crystal & space group & system & theory & ΔE_O* (r2SCAN) [eV] \\
\hline
Co6Si2B & P-62m & (11-21) surface & r²SCAN & -1.114 \\